| crystal | space group | system | method | remark | result | observed |
|---|---|---|---|---|---|---|
| Li2VAlO4 | P2/m | neutral H interstitial, 32-atom cell | DFT-PBE | - | maximum host-atom displacement 0.349 angstrom | - |
| hexagonal diamond Si | P63/mmc, hexagonal | (10-11) surface, 10.3 Å film, hydrogen-capped | DFT (r2SCAN) | - | calculated VBM–CBM gap 1.05 eV | bulk Si (4H, P63/mmc): optical gap = 1.2 eV (single crystal) |
| Hf2TeSe3 | P-3m1 | Nb substituting for Hf (next to 4 Se and 2 Te), 25% Nb | PBE+D3(BJ) | - | electronic density of states near the Fermi level (within about 0.4 eV) 0.333 states/eV per atom | - |
| Hf2SnSiO8 | I-4m2, tetragonal | Al_Si center, 1 in 4 | DFT-PBEsol | - | calculated maximum gap around the Fermi energy 3.310 eV; calculated E_gap (HOMO-LUMO) 0.000 eV | - |
| Zn4TeSe2S | P-42m, tetragonal | - | DFT-PBEsol | - | conduction-band effective mass 0.11 m_0 | - |
| ordered Sc0.6Al0.4N | C2/m, monoclinic | - | DFT-PBEsol | - | εs 43.4 | - |
| NiAl2 | P21/m, monoclinic | (010) surface, 7.0 Å film | DFT-PBE | - | work function φ 4.20 eV | - |
| CoNiAl2 | P4/mmm, tetragonal | (110) surface, 6.0 Å film | DFT-PBEsol | - | mean nearest-neighbour (NN) spacing 2.420 angstrom; extent of the slab's atomic coordinates along the surface normal 4.196 angstrom; shortest interatomic distance 2.376 angstrom | - |
| hexagonal graphite (C) | - | two-dimensional (2D) nanosheet, 3 layers | r²SCAN+rVV10 | - | mean nearest-neighbour (NN) spacing 1.418 angstrom; vertical distance between the top and bottom atoms 6.751 angstrom; mean interlayer distance 3.375 angstrom | - |
| Ba2OS | R-3m, rhombohedral | (11-20) surface, 4.1 Å film | HSEsol | - | electron affinity 1.34 eV | - |
| Bi3SbTe6 | Cm, monoclinic | two-dimensional (2D) nanosheet, 3 layers | PBE0@PBE | doubtful | valence band maximum below the vacuum level 5.44 eV | - |
| zhangpeishanite (BaFCl) | - | (100) surface, 11.1 Å film | rev-vdW-DF2 | - | calculated direct band gap 4.718 eV | - |
| ZrS2 | - | two-dimensional (2D) nanosheet | DFT (LDA) | - | electron affinity 5.55 eV | - |
| InBGaAl2P5 | R3m, rhombohedral | - | r²SCAN+rVV10 | - | conduction-band effective mass 0.21 m_0 | - |
| Cs3KAg2SbBi | Pm, monoclinic | - | DFT (LDA) | - | conduction-band effective mass 0.20 m_0 | - |
| CoNiB2 | Amm2 | (010) surface, 7.2 Å film | DFT-PBE | - | electronic density of states near the Fermi level (within about 0.2 eV) 0.590 states/eV per atom | - |
| CoSbS | P213, cubic | S_Sb× center, 24-atom cell, from the pure elements | DFT (r2SCAN) | - | ΔEf 0.50 eV | - |
| cubic CdTe | F-43m, cubic | Cd_Te× center, 32-atom cell, Cd-rich | DFT-PBE | doubtful: it includes the strain energy of another functional's geometry | ΔEf 2.39 eV | - |
| orthorhombic PtSi | - | (010) surface, 5.4 Å film | DFT-PBE | - | calculated VBM–CBM gap 0.00 eV | bulk PtSi (B31, Pnma): band gap = 0 eV (a metal, no gap) |
| Ba3Hf2SnO9 | P4/mmm, tetragonal | Sr_Ba center (site 2 of 2), 1 in 6 | PW91 | doubtful: it includes the strain energy of another functional's geometry | substitutional energy 0.14 eV | - |
| Hf4Ta2In5 | C2/c, monoclinic | - | DFT (r2SCAN) | doubtful: it includes the strain energy of another functional's geometry | ΔH_mix relative to Ta6In5 (P63/mmc) and Hf6In5 (P63/mmc) -31.77 meV per atom | - |
| chalcopyrite AgAlS2 | I-42d, tetragonal | - | DFT-PBEsol | - | unit-cell edge length a 5.630 angstrom; lattice constant c 10.44 angstrom | a = 5.707, c = 10.28 Å (chalcopyrite, 298 K) |
| Zr2CSe | R-3m, rhombohedral | Pb_Zr center, 1 in 14 | DFT-PBE | - | substitutional energy 4.71 eV | - |
| BAlN2 | Pmn21, orthorhombic | (010) surface, 20.2 Å film | RPBE | - | electron affinity 4.48 eV | - |